1. dissociation of SiH$_2$N(C(CH$_3$)(NCH$_3$))(CH$_3$)* into SiHN(C(CH$_3$)(NCH$_3$))(CH$_3$)* and H* on Ru(0001): rev-vdW-DF2 (remark: not checked against measurements) reaction energy E$_{rxn}$, non-interacting separate adsorbates -0.14 eV
2. the reaction N2H4* → NH2NH* + H* on Mo(110) precovered with 10.7 F per nm², 1.12 nm² cell: optB88-vdW//rev-vdW-DF2 (remark: not checked against measurements; the layer has a lower arrangement that the search missed) reaction energy E$_{rxn}$, non-interacting separate adsorbates -0.62 eV